[DFT-PBE] HfTi3O8 (P2/m), Cl substituting for O (site 3 of 4), 12.5% Cl: total spin moment per cell = 0.996 Bohr magnetons, maximum local spin moment = 0.310 Bohr magnetons
[DFT-PBEsol] tetragonal Cr2CdSe4 (I41/amd), Fe at the Cd position, substituted fraction x = 1/4: total spin moment per cell = 28 Bohr magnetons, maximum local spin moment = 3.109 Bohr magnetons
[DFT-r2SCAN] monoclinic GeSi5N8 (Pm), C at the N position (site 7 of 8), substituted fraction x = 1/16: total spin moment per cell = 0.999 Bohr magnetons, maximum local spin moment = 0.387 Bohr magnetons
[PBE0] trigonal Ti2SnS6 (P-3m1), Bi at the S position (site 1 of 3), 16.7% Bi substitution (remark: doubtful): total spin moment per cell = 0.120 Bohr magnetons, maximum local spin moment = 0.110 Bohr magnetons
[optB88-vdW] tetragonal Ti2SrBaO6 (P4mm), neutral Li interstitial, 30-atom supercell (remark: doubtful): total spin moment per cell = 0.213 Bohr magnetons, maximum local spin moment = 0.035 Bohr magnetons
[DFT (LDA)] rhombohedral AlGaO3 (R-3), Zn at the Al position, 7.14% Zn substitution: total spin moment per cell = 1 Bohr magnetons, maximum local spin moment = 0.128 Bohr magnetons
[DFT-PBE] hexagonal La2O3, P at the O position (6-fold site), +1.5% biaxial strain in the (0001) plane, 1/18 doping: total spin moment per cell = 1 Bohr magnetons, maximum local spin moment = 0.540 Bohr magnetons
[DFT-PBEsol] monoclinic Cd5S4Se (Cm), Cl at the S position (site 1 of 4), substituted fraction x = 1/12 (remark: doubtful: the moment doesn't fit the electron count, so bands are partly filled on this k-mesh): total spin moment per cell = 0.716 Bohr magnetons, maximum local spin moment = 0.031 Bohr magnetons
[DFT-PBEsol] hexagonal CdCaGeP2 (P63mc), Au at the Cd position, substituted fraction x = 1/6 (remark: doubtful): total spin moment per cell = 0.391 Bohr magnetons, maximum local spin moment = 0.025 Bohr magnetons
[PBE+D3(BJ)] WMoS2Se2 (P3m1), I substituting for Se (site 1 of 4), 1 in 12 (remark: doubtful): total spin moment per cell = 0.249 Bohr magnetons, maximum local spin moment = 0.053 Bohr magnetons
[DFT-PBEsol] rhombohedral Al5GaN6 (R3), Ge at the Ga position, substituted fraction x = 1/4: total spin moment per cell = 0.926 Bohr magnetons, maximum local spin moment = 0.156 Bohr magnetons
[DFT-HSE06] trigonal Al3InN4 (P3m1), neutral N monovacancy (site 1 of 4), 32-atom supercell (remark: doubtful): total spin moment per cell = 1 Bohr magnetons
[LAK] tetragonal InSc2Y2N5 (I4/mmm), C at the N position (next to 5 Sc and 1 Y), 20% C substitution (remark: doubtful: the moment doesn't fit the electron count, so bands are partly filled on this k-mesh): total spin moment per cell = 0.558 Bohr magnetons, maximum local spin moment = 0.203 Bohr magnetons
[DFT (LDA)] orthorhombic NbGaO4 (Pmc21), neutral Ga monovacancy, 24-atom supercell: total spin moment per cell = 1 Bohr magnetons, maximum local spin moment = 0.617 Bohr magnetons
[vdW-DF] rhombohedral NiBrI (R3m), Cl at the Br position, substituted fraction x = 1/8: total spin moment per cell = 0.000 Bohr magnetons, maximum local spin moment = 1.317 Bohr magnetons
[DFT-PBEsol] tetragonal WCaBa2O6 (I4/m), K at the Ba position, substituted fraction x = 1/6 (remark: doubtful: the moment doesn't fit the electron count, so bands are partly filled on this k-mesh): total spin moment per cell = 0.850 Bohr magnetons, maximum local spin moment = 0.072 Bohr magnetons